Calculated properties

compound & system & functional & remark & result \\
\hline
transition state for O diffusion into Pd(111) & O loading 10.1 atoms/nm² (6 per cell), one atom—the most weakly bound—between its preferred sites ≤ 2.15 Å and 2.15–4.3 Å deep, rest of the layer on the surface & rev-vdW-DF2 & the saddle leads to a state with another adatom moved & largest displacement of a host atom (in the cell, from all its O atoms together) 1.41 Å; strain energy of the host lattice (in the cell, from all its O atoms together) 3.93 eV \\
4H-SiC & C$_{i}$-S$_{C}$, 4H polytype, charge +1, spin 1/2, on the hexagonal site of C, about C1 symmetry, nucleus: C with 1 C at 1.42 Å and 2 Si at 1.73 to 1.97 Å, part of the defect and with the most spin & DD-PBE0 on HSE06 geometries & - & isotropic ¹³C hyperfine coupling a 33.6 MHz; axial ¹³C hyperfine coupling b (A∥ = a + 2b) 46.5 MHz; net spin on the atom (in its Voronoi cell) 0.506 electrons \\
regular Ge-Ge bond plus O near the GeO$_{2}$-on-Ge(001) interface & at a depth of 1.1 Å in the Ge from interface 1 & HSE06 & one site in one model; not checked against measurements & passivation reaction energy (negative if exothermic) exchanging atoms with O2 molecules (Fermi level at mid-gap of Ge) -2.30 eV; passivation reaction energy (negative if exothermic) from H2O, releasing H2 (Fermi level at mid-gap of Ge) 0.32 eV \\
dissociation of adsorbed SiH$_{4}$ into adsorbed SiH$_{3}$ and H on CO-precovered Ni/Si-terminated NiSi(111) (8.6 CO/nm²) & cell cross-section 1.16 nm^2 & optB88-vdW//rev-vdW-DF2 & the same calculation in rev-vdW-DF2 missed its lab check on clean surfaces' barriers; the surface itself rearranges; the layer rearranges into a higher form than its reference, and a lower one may exist; the barrier may be too low, as DFT didn't follow the whole path & activation barrier from the adsorbed reactant 1.34 eV; reverse activation barrier from the separately adsorbed products 1.77 eV; energy of the transition state relative to the gas-phase reactant 0.97 eV \\
α-Al$_{2}$O$_{3}$ & Tc$_{Al}$ defect, charge -1, spin 1/2, about C3 symmetry, nucleus: Al with 6 O at 1.84 to 2.02 Å, 2.76 Å from the atom with the most spin, mean of 3 alike & PBEsol on HSE06 geometries & the isotropic part lacks core polarization & isotropic ²⁷Al hyperfine coupling a 3.49 MHz; axial ²⁷Al hyperfine coupling b (A∥ = a + 2b) 0.69 MHz \\
the reaction TaCl5* → TaCl4* + Cl* on Al-terminated Al3Ta(110) precovered with 7.2 Cl per nm² & 1.4 nm² cell & harmonic transition-state theory on RPBE//rev-vdW-DF2 & the surface itself rearranges; the layer rearranges into a lower form than its reference; the barrier may be far too high, as the path may not begin at the reactant's lowest pose; counts from the reactant's rearranged layer; may include a further rebuilding of the surface; DFT didn't follow the whole path; may be too fast, as any rise to the separated fragments isn't counted; the reactant is unbound in this method, so this means little & log10 of the forward rate constant in s⁻¹ (200 °C) -12.4; log10 of the forward rate constant in s⁻¹ (300 °C) -8.1; log10 of the forward rate constant in s⁻¹ (400 °C) -5.1 \\
additional S atom in a-Ti$_{42}$Si$_{8}$N$_{50}$ & in one cell, at the highest saddle of the easiest endless path, with nearby atoms Ti 2.36, Ti 2.54, N 2.55, Ti 2.56, N 2.64, Ti 2.67, Ti 2.74, Ti 2.98 Å away, without zero-point energy & PBEsol on rescaled r²SCAN geometries & not checked against measurements; for H in metallic glasses such barriers are mostly above the measured ones; a learned potential made the glass & activation energy of permeation (per atom, from triplet S2 gas) 2.06 eV \\
Au(100) slab, initially bare, with F surface coverage of 8.9 atoms per square nanometre & 1.34 nm^2 surface supercell & r²SCAN+rVV10 & a rebuilt layer, which a real surface needn't reach & mean Bader charge before the modification (surface Au bonded to 1 F of the added atoms) -0.05 e; mean Bader charge after the modification (surface Au bonded to 1 F of the added atoms) 0.27 e; mean length of the intact back bonds to Au before the modification (surface Au bonded to 1 F of the added atoms) 2.891 Å; mean length of the intact back bonds to Au after the modification (surface Au bonded to 1 F of the added atoms) 2.888 Å \\
2H-WSe2 (P63/mmc) with Tc on 4.17% of the W sites (6.7×10²⁰ cm⁻³) & bulk layered crystal, periodic array of neutral dopants, at the undoped r2SCAN+rVV10 lattice, site symmetry mm2, no spin-orbit coupling & TASK on r²SCAN+rVV10 geometries & not checked against measurements; another form is close in energy, and other methods may prefer it & shift of the valence band edge on doping (aligned at the host's cores) -0.039 eV; spectral weight kept by the valence band edge 95 %; share of the valence band edge on Tc 5.2 %; spin splitting of the valence band edge (minority minus majority) 0.047 eV \\
amorphous oxide of Ga and Zn in the atomic ratio 1:2 & O atom (of those within 4 Å) whose 1s level changes most at an O vacancy (charge 0) & LAK ΔSCF on r²SCAN geometries & not checked against measurements; a learned potential made the glass; some sites include a lasting rearrangement of the glass & core-level O 1s binding-energy shift (relative to its element's mean in the defect-free film, mean over 28 sites) -0.23 eV; core-level O 1s binding-energy shift (relative to its element's mean in the defect-free film, lowest of 28 sites) -0.96 eV; core-level O 1s binding-energy shift (relative to its element's mean in the defect-free film, highest of 28 sites) 1.10 eV; scatter (1σ) of the core-level O 1s binding-energy shift (over 28 sites) 0.56 eV; core-level O 1s binding-energy shift (relative to its element's mean in the defect-free film, mean over the 6 sites where it's bonded to 2 Ga and 1 Zn) 0.15 eV; core-level O 1s binding-energy shift (relative to its element's mean in the defect-free film, mean over the 5 sites where it's bonded to 1 Ga and 2 Zn) -0.44 eV \\
gas-phase activation of SiH$_{2}$Cl$_{2}$ by Ir(Me-amd)(CO)$_{2}$ to give the oxidative addition product IrH(Me-amd)(SiHCl$_{2}$)(CO)$_{2}$ & Me-amd: N,N'-dimethylacetamidinate & ωB97X-D3(BJ) & - & Si-H distance (broken bond, in the product) 2.61 Å; Si-H Mayer bond order (broken bond, in the product) 0.09; Ir-Si distance (new bond in the product) 2.35 Å; Ir-Si Mayer bond order (new bond in the product) 0.86; Ir-H distance (new bond in the product) 1.60 Å; Ir-H Mayer bond order (new bond in the product) 0.82 \\
H interstitial in amorphous In-Ga-Zn-O (In:Ga:Zn = 5:1:3) & sample #4, 168 atoms & HSE06 (relaxed in HSE06) & a learned potential made the glass; the activation energy is too high, to judge by measurements & long-range migration barrier from the deepest site (charge +1) 1.19 eV \\